With r²SCAN with HSE06 band edges, we obtain for Re at the Al position in luzonite Ga$_{0.75}$Al$_{0.25}$As (No. 215) (chemically ordered alloy) (remark: a charge may not be stable) a maximum stable charge state of 2 e and a minimum stable charge state of -1 e.